Simulation summary

Calculations on Ca2MgSi3 [R-3m, No. 166] with AM05 yield a density of states within about 0.2 eV of the Fermi energy of 0.336 states/eV per atom. With HSE12s, we obtain for Cu2Sb [P6_3/mmc, No. 194] a density of states within about 0.2 eV of the Fermi energy of 0.295 states/eV per atom. Calculations on In2SnBi2 [C2/m, No. 12] with PET-MAD-S 1.6 (machine-learned potential) (remark: doubtful: it relaxed to a cell whose proportions differ from the given one's by over 8%) yield an atomic volume of 29.7 Å^3/atom. Calculations on Rb4AuHCl2 [P2/m, No. 10] with DFT (r2SCAN) yield a ΔEf of -1.22 eV per atom. Calculations on Ga7As6Sb [I-4m2, No. 119] with DFT (r2SCAN) (remark: without LO-TO splitting) yield a maximum zone-center phonon frequency (no LO-TO splitting) of 278 cm⁻¹. With PET-OMAD-S (machine-learned potential), we obtain for AlSnS2 [R-3m, No. 166] a ΔEf of -0.80 eV per atom. With TPSS, we obtain for Ba4PbO5 [I4, No. 79] (+1% biaxial strain in the (001) plane) a computed band gap of 2.45 eV. Calculations on HfFe5S6 [P-31m] with optPBE-vdW (remark: not the ground state; doubtful: the cell and its end members may not have kept one structure) yield a formation energy referenced to the P63/mmc phases of HfS and FeS of -34.96 meV atom⁻¹.